| Formula | Space group | Case | Functional | Result |
|---|---|---|---|---|
| SrZrPd4Al4 | P4mm | - | MACE-MPA-0 (machine-learned potential) | cell volume per atom 19 Å3/atom |
| Al3Ta2C4 | P63/mmc | +1% biaxial strain in the (11-20) plane | r2SCAN meta-GGA | strain along the (11-20) plane normal -0.592 % |